First-principles data

orthorhombic BiMn3Sb2 (space group Cmcm, orthorhombic) by DFT (r2SCAN) -> formation energy -0.17 eV per atom